Calculated properties

Q: What does r2SCAN give for BiGa3Ge2S8 [C222, no. 21] (remark: doubtful: it includes the strain energy of another functional's geometry)?
A: The formation energy per atom is -0.32 eV/atom.

Task: estimate the PBE result for PrNi2AsP [P4/nmm].
Answer: formation energy per atom -0.91 eV/atom

Task: estimate the MACE-MPA-0 (machine-learned potential) result for Ge2HfO6Si [P4/mmm, no. 123].
Answer: formation energy per atom -2.02 eV/atom

Q: What does SevenNet-0 (machine-learned potential) give for In2Os2O7 [Fd-3m]?
A: The formation energy per atom is -1.19 eV/atom.

Task: estimate the LAK result for cubic strontium hafnium oxide [Pm-3m, no. 221].
Answer: formation energy per atom -3.74 eV/atom
In the lab, SrHfO3 (Pnma) shows a formation enthalpy of -426.26 kcal/mol, or -3.6969 eV/atom (298 K).

Q: What does PET-MAD-S 1.6 (machine-learned potential) give for Br12HfWZr2 [R-3m, no. 166]?
A: The formation energy per atom is -1.13 eV/atom.

Task: estimate the PBEsol result for SrAu2Se4 [I41/a] (remark: doubtful: it includes the strain energy of another functional's geometry).
Answer: formation energy per atom -0.61 eV/atom

Task: estimate the MACE-MPA-0 (machine-learned potential) result for CCaNi3 [Pm-3m, no. 221].
Answer: formation energy per atom -0.05 eV/atom

Q: What does PBE+U give for InO8TlV2 [P-1, no. 2]?
A: The formation energy per atom is -2.00 eV/atom.

Q: What does PBEsol give for Cu5Co4Ni [P4/mmm] (remark: doubtful)?
A: The formation energy per atom is 0.24 eV/atom.

Q: What does PET-OMAD-S (machine-learned potential) give for Ga3Al2Sb5 [R3m]?
A: The formation energy per atom is -0.12 eV/atom.

Q: What does MACE-MPA-0 (machine-learned potential) give for Mo2S3Te [P3m1] (remark: doubtful: it includes the strain energy of another functional's geometry)?
A: The formation energy per atom is -0.64 eV/atom.

Task: estimate the PBE result for AsBiRb6 [P4/mmm, no. 123].
Answer: formation energy per atom -0.26 eV/atom

Task: estimate the r2SCAN result for CuHf4LiS8 [F-43m, no. 216] (remark: doubtful: it includes the strain energy of another functional's geometry).
Answer: formation energy per atom -1.66 eV/atom

Task: estimate the PBE result for CoFe2Ni5 [Pmmm, no. 47] (remark: doubtful: it includes the strain energy of another functional's geometry).
Answer: formation energy per atom -0.06 eV/atom

Q: What does PET-OMat-S (machine-learned potential) give for zirconium monogermanide [Cmcm, no. 63]?
A: The formation energy per atom is -0.59 eV/atom.